When P substituting for N in orthorhombic Zr3N4 (4c site (0.36, 0.25, 0.48), in equilibrium with the host's decomposition products) is calculated with r2SCAN with HSE06 band edges, the E_form (EF at midgap) is 2.23 eV.
We ran r2SCAN+rVV10 on the (1 1 1) H5As3O10 surface (P-1, No. 2) (terminated by H over half a plane of O, half a plane of O and O, from the bulk band edges) and found that its IP is 8.96 eV.
We ran r²SCAN on CaVO3 (C2/m, No. 12) and found that its E_f is -3.02 eV atom⁻¹.
When Li on Zn's site in ZnAlON (Pmc21) is calculated with r2SCAN with HSE06 band edges (remark: further charges may be stable), the N_unpaired (q = 0) is 1 and the N_unpaired (q = -1) is 0.00.